Calculated properties

the reaction Rh(CH<sub>2</sub>CHCH<sub>2</sub>)<sub>2</sub>* + H* → Rh(CH<sub>2</sub>CHCH<sub>2</sub>)* + CH<sub>3</sub>CHCH<sub>2</sub>* on the Rh(111) surface was studied in r2SCAN+rVV10//rev-vdW-DF2 (remark: this method puts whole depositions too far uphill; the slab's lower magnetic state isn't used), where its reaction energy (each species adsorbed separately) equals 0.30 eV.

AlH<sub>2</sub>(NH<sub>2</sub>)⁻(g) → AlH<sub>2</sub>(g) + NH<sub>2</sub>⁻(g) was studied in ωB97M-V//ωB97X-D3(BJ) (remark: not checked against measurements; the ion is at best metastable), where its dissociation energy at 0 K equals 3.78 eV.

V-doped 2H-WS<sub>2</sub> (P63/mmc) with 2% of W sites substituted (3.7×10²⁰ cm⁻³) (bulk layered crystal, periodic array of neutral dopants, at the undoped r2SCAN+rVV10 lattice, no spin-orbit coupling) was studied in LAK on r2SCAN+rVV10 geometries (remark: not checked against measurements), where its dopant scattering potential for holes (rms matrix element times cell volume, between states 0.46 Å⁻¹ apart and 0.34 eV from the band edge) equals 120 eV Å³.

Within HSE06 on r2SCAN geometries, an O atom (bonded to 3 In and 1 Zn; 2.61 Å from the defect) at interstitial H (charge -1; as H on metal; nearest metals Zn at 1.7 Å, Zn at 1.7 Å, In at 2.7 Å, In at 3.2 Å and Zn at 3.4 Å) in a-In–Ga–Zn–O with cation ratio In:Ga:Zn = 2:1:2 (remark: such values missed their lab check; a learned potential made the glass; usually not the lowest form at this charge) is found to have a quadrupole coupling C_Q of ¹⁷O of -2.36 MHz.